formula; symmetry; case; functional; remark; result
α-cristobalite SiO2(101) with 4.9 single silanols per nm²; -; "O atom (in ClCrO2; bonded to Cr; accepting an H bond from O; one of 2 alike) of the adsorbed product of the step O-H* + CrO2Cl2 → O-CrO2Cl* + HCl, coverage 0.61 per nm²"; r²SCAN on r²SCAN+rVV10 geometries; "the product may have lower forms; less sure, as electrons probably drifted into a level that the hole pulls down"; "O Bader charge (core-hole state, incl. hole charge) -0.48 e; change in adsorbate Bader electron population from the ground state to the core-hole state (overestimates electron transfer) 0.36"
polar o-ZrO₂ with 3.12% of the cations replaced by Be and 1.56% of the O sites left vacant as compensation; -; -2% biaxially strained (111) film, disorder represented by a single Zr₃₁BeO₆₃ SQS, concerted polarization flip along the tetragonal pathway; r2SCAN meta-GGA; not checked against measurements; "energy barrier for polarization reversal 20.7 meV per formula unit; end-point energy difference of the switching path (final minus initial) at fixed dopant arrangement -4.0 meV per formula unit; half of the polarisation reversal 2P_s along the c-axis 50.6 μC/cm²"
Ru; P6₃/mmc, no. 194; Al_Ru + O_i defect complex, cell with 96 lattice sites, defect–defect distance 2.90 Å, 3 bridging host atoms, O 4-fold coordinated to Ru; RPBE on rescaled r²SCAN geometries; not checked against measurements; pair binding energy (positive when binding is favorable) -0.110 eV
HfO2; Pca21; C on O's site next to Ti on Hf's site, charge +1, spin 1/2, on the O site with 3 Hf at a mean 2.10 Å, about C1 symmetry, nucleus: Hf with 7 O at 2.09 to 2.27 Å, 3.11 Å from the atom with the most spin; HSE06 hybrid DFT; "hardly checked against measurements for such a metal; this charge is never the stable one; the electron may be partly the host's own; the isotropic part lacks core polarization"; "principal component of A(¹⁷⁷Hf) with the smallest absolute value 17.4 MHz; ¹⁷⁷Hf A-tensor eigenvalue of intermediate magnitude 17.8 MHz; hafnium-177 hyperfine interaction tensor eigenvalue farthest from zero 21.9 MHz"
the reaction HI* + O* → OH* + I* on Al-terminated Ni2Al3(10-11); -; -; harmonic transition-state theory on r²SCAN+rVV10//rev-vdW-DF2; the same calculation in rev-vdW-DF2 missed its lab check on barriers; "log10 of the forward rate coefficient in s⁻¹ per surface site at 200 °C, for unit coverages of the reactants 11.0; log10 of the forward rate coefficient in s⁻¹ per surface site at 300 °C, for unit coverages of the reactants 11.2; log10 of the forward rate coefficient in s⁻¹ per surface site at 400 °C, for unit coverages of the reactants 11.3; log10 kb (s⁻¹ per site, unit coverages) at 300 °C -1.6"
NbSi₂; P6₂22, no. 180; C40 phase, pure shear stress on the (112̄0) plane in the [0001] direction; r2SCAN meta-GGA; -; "lowest q = 0 optic-mode frequency at shear strain γ = 14% (negative for an unstable mode) 3.67 THz; lowest q = 0 optic-mode frequency at shear strain γ = 17.5% (negative for an unstable mode) 3.29 THz"
SiMe3Cl adsorbed on fluorinated anatase TiO2(001), with 4.7 terminal F per nm²; -; molecular adsorption, coverage 0.78 nm⁻²; HSE06-D3//r²SCAN+rVV10; "not checked against measurements; the real surface's reconstruction is left out; at best metastable, as a reacted form is lower in r2SCAN+rVV10"; ΔE_ads (negative means binding) -0.53 eV
initially bare 4H-SiC(112̄0) after adsorption of 7.5 H per nm²; -; removal of one surface atom as SiH4(g), surface area of 1.07 nm² per cell; r²SCAN+rVV10; "not checked against measurements; an upper bound"; lowest removal energy found among the sites, with any ligands supplied by the surface 7.55 eV
monoclinic ZrO₂; P2₁/c, no. 14; germanium–germanium defect pair (GeZr–GeZr), charge +1, spin 1/2, about Ci symmetry, nucleus: Zr with 7 O at 2.01 to 2.31 Å, 2.26 Å from the atom with the most spin, mean of 2 alike; HSE06 hybrid DFT; "the isotropic part is numerically unsure by about 3 MHz; the isotropic part lacks core polarization"; ⁹¹Zr isotropic hyperfine coupling constant 2.52 MHz
CH₂CNCH₂ adsorbed on Al/Cu-terminated η2-CuAl(001) (axes b < c < a); -; -; optB88-vdW//rev-vdW-DF2; the same calculation in rev-vdW-DF2 missed its lab check; ΔEf (vs. CH₄(g), NH₃(g), H₂(g)) 2.93 eV
BP (F-43m) at a substitutional C doping level of 6.7×10²⁰ cm⁻³ (B-site dopant fraction x = 1.56%); -; neutral dopants in a periodic supercell, undoped r2SCAN lattice parameters, without SOC; TASK on r²SCAN geometries; not checked against measurements; "VBM shift upon doping, with host-core alignment -0.040 eV; valence-band-edge spectral weight after doping 99 %; C character at the top of the valence band 0.5 %; change in CBM energy due to doping, with the host atom cores as reference -0.114 eV; unfolded weight at the conduction band edge Ec 81 %; C-projected weight of the conduction-band edge 3.7 %"
diffusive transport of phosphorus along the Rh(111)/TiN(111) coincidence interface (TiN terminated by N); -; 16:13 coincidence cell, rotation angle 13.9°, TiN strained by -0.4% and -0.4%; RPBE; "the same calculation in r2SCAN missed its lab check; an idealized interface"; "E(substitutional P) − E(most stable P state there) 0.01 eV; relative energy of the substitutional P–vacancy pair on Rh sites, referenced to the most stable P state there 0.00 eV"